First-principles data

We ran HSE06 on an O self-interstitial in kieserite (MgSO4·H2O) and found that its charge-state transition level (+/2+) referenced to the VBM is 0.71 eV, its charge-state transition level (+/2+) under the CBM is 6.97 eV, its charge-state transition level (0/+) referenced to the VBM is 1.20 eV, its charge-state transition level (0/+) under the CBM is 6.47 eV, its charge-state transition level (−/0) referenced to the VBM is 3.89 eV and its charge-state transition level (−/0) under the CBM is 3.78 eV.
We ran HSE06 on F substituting for O in Ba2CaB2O6 in C2/m, No. 12 (site 4i at 0.28 0 0.18) and found that its charge-state transition level (−/+) referenced to the VBM is 4.42 eV and its charge-state transition level (−/+) under the CBM is 1.48 eV.
When Br substituting for Se in rhombohedral Bi2Se3 in R-3m, No. 166 (site 6c at 0 0 0.21) is calculated with r2SCAN+rVV10 with HSE06 band edges (remark: further charges may be stable), the charge-state transition level (0/+) referenced to the VBM is 0.82 eV and the charge-state transition level (0/+) under the CBM is 0.00 eV.
We ran r2SCAN+rVV10 with HSE06 band edges on Cd on the In site in InCdSbTe in R3m, No. 160 and found that its charge-state transition level (−/0) referenced to the VBM is 0.03 eV and its charge-state transition level (−/0) under the CBM is 0.78 eV.
When N on O's site in Sm2O2(CN2) in P-3m1 is calculated with HSE06 (remark: 4f levels left out), the charge-state transition level (2+/3+) referenced to the VBM is 0.60 eV, the charge-state transition level (2+/3+) under the CBM is 4.45 eV, the charge-state transition level (−/0) referenced to the VBM is 1.47 eV and the charge-state transition level (−/0) under the CBM is 3.58 eV.
We ran HSE06 on Li substituting for Zn in InZn2AgTe4 in I-42m, No. 121 and found that its charge-state transition level (−/0) referenced to the VBM is 0.05 eV and its charge-state transition level (−/0) under the CBM is 1.48 eV.
We ran r2SCAN with HSE06 band edges on Li substituting for Mg in Ga2MgGeN4 in I-42m, No. 121 (remark: further charges may be stable) and found that its charge-state transition level (−/0) referenced to the VBM is 0.90 eV and its charge-state transition level (−/0) under the CBM is 2.53 eV.
When an O-site vacancy in Zr2La2O7 in C2/m, No. 12 (site 2c at 0 0 0.5) is calculated with HSE06, the charge-state transition level (2−/−) referenced to the VBM is 5.50 eV and the charge-state transition level (2−/−) under the CBM is 0.14 eV.
We ran PBE0 on the S-Zr pair (S_O–Zr_Si) in α-quartz SiO2 in P3221, No. 154 (remark: some electrons of S_O–Zr_Si(-2) may be the host's own) and found that its charge-state transition level (2−/−) referenced to the VBM is 7.49 eV.
We ran r2SCAN+rVV10 with HSE06 band edges on a Se-site vacancy in BiLaOSe2 in P4/nmm, No. 129 (site 2c at 0.25 0.25 0.81) (remark: further charges may be stable; By its imaginary polar vibration the perfect crystal would distort at 0 K, and these numbers are for the undistorted form) and found that its charge-state transition level (+/2+) referenced to the VBM is 1.01 eV, its charge-state transition level (+/2+) under the CBM is 0.00 eV, its charge-state transition level (0/+) referenced to the VBM is 1.01 eV and its charge-state transition level (0/+) under the CBM is 0.00 eV.
We ran HSE06 on N on Se's site in Cd4SeS3 in Pmn21 (remark: further charges may be stable) and found that its charge-state transition level (0/+) referenced to the VBM is 0.05 eV, its charge-state transition level (0/+) under the CBM is 1.99 eV, its charge-state transition level (−/0) referenced to the VBM is 0.46 eV and its charge-state transition level (−/0) under the CBM is 1.58 eV.
We ran HSE06 on O substituting for P in CaSrP2 in P-62m, No. 189 (site 2e at 0 0 0.19) and found that its charge-state transition level (−/0) referenced to the VBM is 0.06 eV and its charge-state transition level (−/0) under the CBM is 1.07 eV.
When I substituting for Te in hexagonal CdTe is calculated with r2SCAN+rVV10 with HSE06 band edges, the charge-state transition level (0/+) referenced to the VBM is 1.60 eV and the charge-state transition level (0/+) under the CBM is 0.02 eV. Experimentally, CdTe (F-43m) has a defect level below the conduction band of 14.8 meV (for I, donor, Te site, Hall effect) and a defect level below the conduction band of 14 meV (for I, donor, Te site, photoluminescence).
When Sn on In's site in SrCuInS3 in P21/m is calculated with HSE06 (remark: further charges may be stable), the charge-state transition level (−/+) referenced to the VBM is 0.78 eV and the charge-state transition level (−/+) under the CBM is 0.88 eV.
We ran PBE0 on Al on Hf's site next to Sr on Hf's site in monoclinic HfO2 in P21/c (remark: the host may rearrange around Al_Hf–Sr_Hf(0); the host may rearrange around Al_Hf–Sr_Hf(-1)) and found that its charge-state transition level (−/0) referenced to the VBM is 1.02 eV.
We ran r2SCAN with HSE06 band edges on La substituting for Sr in SrSeO3 in P21/m, No. 11 and found that its charge-state transition level (−/+) referenced to the VBM is 3.58 eV and its charge-state transition level (−/+) under the CBM is 1.56 eV.
We ran PBE0 on the Li-Sc pair (Li_Al–Sc_Al) in 2H-AlN and found that its charge-state transition level (0/+) referenced to the VBM is 0.80 eV, its charge-state transition level (−/0) referenced to the VBM is 1.49 eV and its charge-state transition level (2−/−) referenced to the VBM is 2.13 eV.
We ran r2SCAN with HSE06 band edges on a Nd self-interstitial in CuNdS2 in P21/c, No. 14 (remark: further charges may be stable; 4f levels left out) and found that its charge-state transition level (2+/3+) referenced to the VBM is 1.47 eV, its charge-state transition level (2+/3+) under the CBM is 0.59 eV, its charge-state transition level (+/2+) referenced to the VBM is 1.63 eV, its charge-state transition level (+/2+) under the CBM is 0.43 eV, its charge-state transition level (0/+) referenced to the VBM is 2.05 eV and its charge-state transition level (0/+) under the CBM is 0.02 eV.
When Cl substituting for S in Li3BS3 in Pnma, No. 62 (site 8d at 0.08 0.59 0.24) is calculated with r2SCAN with HSE06 band edges, the charge-state transition level (0/+) referenced to the VBM is 2.90 eV, the charge-state transition level (0/+) under the CBM is 1.23 eV, the charge-state transition level (−/0) referenced to the VBM is 3.27 eV and the charge-state transition level (−/0) under the CBM is 0.87 eV.
When In substituting for Cd in Cd5TeS4 in I-4m2, No. 119 (site 4e at 0 0 0.19) is calculated with r2SCAN+rVV10 with HSE06 band edges, the charge-state transition level (0/+) referenced to the VBM is 1.36 eV and the charge-state transition level (0/+) under the CBM is 0.02 eV.
When N substituting for O in Sr2Sb2O2Se3 in C2/m, No. 12 is calculated with r2SCAN with HSE06 band edges (remark: By its imaginary polar vibration the perfect crystal would distort at 0 K, and these numbers are for the undistorted form), the charge-state transition level (−/0) referenced to the VBM is 0.00 eV and the charge-state transition level (−/0) under the CBM is 1.16 eV.
When an O-site vacancy in KNd(SO4)2·H2O in P21/c, No. 14 is calculated with DD-RSH-CAM (remark: 4f levels left out), the charge-state transition level (2−/0) referenced to the VBM is 7.84 eV and the charge-state transition level (2−/0) under the CBM is 2.58 eV.
We ran HSE06 on a W self-interstitial in WCaO4 in I41/a, No. 88 and found that its charge-state transition level (0/+) referenced to the VBM is 3.91 eV and its charge-state transition level (0/+) under the CBM is 1.77 eV.
When Tb substituting for Sr in SrSi7N10 in Pc, No. 7 is calculated with r2SCAN with HSE06 band edges (remark: 4f levels left out), the charge-state transition level (0/+) referenced to the VBM is 4.01 eV, the charge-state transition level (0/+) under the CBM is 1.31 eV, the charge-state transition level (−/0) referenced to the VBM is 4.47 eV, the charge-state transition level (−/0) under the CBM is 0.85 eV, the charge-state transition level (2−/−) referenced to the VBM is 4.55 eV and the charge-state transition level (2−/−) under the CBM is 0.77 eV.
We ran r2SCAN with HSE06 band edges on Ge on the Cu site in CuGeAsS in R3m, No. 160 (remark: further charges may be stable) and found that its charge-state transition level (0/+) referenced to the VBM is 0.37 eV and its charge-state transition level (0/+) under the CBM is 0.02 eV.
When the O-vacancy pair (O_F–V_Ca) in cubic CaF2 is calculated with r2SCAN (remark: O_F–v_Ca(+1) can rearrange into a lower defect; the host may rearrange around O_F–v_Ca(+1); O_F–v_Ca can rearrange into a lower defect), the charge-state transition level (+/2+) referenced to the VBM is -0.39 eV.
When the B-C pair (B_Si–C_N) in Si2N2O in Cmc21, No. 36 is calculated with r2SCAN (remark: B_Si–C_N(+2) has rearranged away from the named sites; the host may rearrange around B_Si–C_N(+2); B_Si–C_N can rearrange into a lower defect), the charge-state transition level (0/2+) referenced to the VBM is 0.23 eV.
We ran HSE06 on Cl on O's site in BiCuO2 in P21/m (site 2e at 0.8 0.25 0.92) and found that its charge-state transition level (−/+) referenced to the VBM is 1.44 eV and its charge-state transition level (−/+) under the CBM is 0.39 eV.
When F substituting for S in Al2SrS4 in Fddd, No. 70 (site 32h at 0.01 0.35 0.5) is calculated with r2SCAN with HSE06 band edges, the charge-state transition level (−/+) referenced to the VBM is 3.44 eV and the charge-state transition level (−/+) under the CBM is 1.37 eV.
We ran DD-RSH-CAM on N substituting for O in PdBaTeO6 in P312, No. 149 and found that its charge-state transition level (0/+) referenced to the VBM is 0.31 eV, its charge-state transition level (0/+) under the CBM is 4.62 eV, its charge-state transition level (−/0) referenced to the VBM is 3.86 eV and its charge-state transition level (−/0) under the CBM is 1.07 eV.
We ran r2SCAN with HSE06 band edges on a Ca-site vacancy in MgCaSe2 in R-3m, No. 166 and found that its charge-state transition level (−/2+) referenced to the VBM is 0.46 eV, its charge-state transition level (−/2+) under the CBM is 2.91 eV, its charge-state transition level (2−/−) referenced to the VBM is 0.56 eV and its charge-state transition level (2−/−) under the CBM is 2.81 eV.
When Fe substituting for Cu in WCu2O4 in P-1, No. 2 (site 2i at 0.22 0.7 0.4) is calculated with r2SCAN with HSE06 band edges, the charge-state transition level (0/+) referenced to the VBM is 1.55 eV, the charge-state transition level (0/+) under the CBM is 0.78 eV, the charge-state transition level (−/0) referenced to the VBM is 2.30 eV and the charge-state transition level (−/0) under the CBM is 0.04 eV.